ZrO2 in the tetragonal P42/nmc phase with 6.25% silicon substitution on the cation sublattice (0% biaxial strain relative to the polar phase's (001) plane, lowest-energy orientation for this phase, one Zr30Si2O64 SQS cell) was studied in r2SCAN+rVV10 (remark: the tetragonal cell is distorted, and is tetragonal only on average), where its mean BEC of Si equals 3.93 e, its mean BEC of Zr equals 5.35 e and its mean BEC of O equals -2.63 e.